Computed values

* Li2NpCl6 (P42/mnm): r2SCAN+U ΔH_f -2.1 eV atom⁻¹
* MgPdCuAu (F-43m): r2SCAN ΔH_f -0.4 eV atom⁻¹
* Ag3Sc3SnSe8 (R-3m, no. 166): r2SCAN ΔH_f -1.1 eV atom⁻¹
* BaRh2B2 (Fddd, no. 70): r2SCAN ΔH_f -0.5 eV atom⁻¹